First-principles data

With LDA, we obtain for BaSrZr2O6 (Pmm2) (+2.4% uniaxial strain along [001]) an atomic volume of 14 Å³/atom.
With r2SCAN, we obtain for lithium metasilicate (Cmc2$_{1}$) an effective mass of electrons of 0.57 mₑ.
Calculations on MgZnO$_{2}$ (P3m1) with PBEsol yield a formation enthalpy of -2.1 eV/atom.
Calculations on Ru4GeSi3 (R3) with SevenNet-l3i5 (machine-learned potential) yield a softest optical mode frequency at q = 0 (negative if unstable) of 109.9 cm-1.